Computed values

Compound, Symmetry, Functional, Result
Cs2PdF3Cl, Amm2, EV93, calculated smallest direct gap 1.998 eV
AgInSe2O8, "C2/m, #12", PBEsol, formation energy -0.78 eV/atom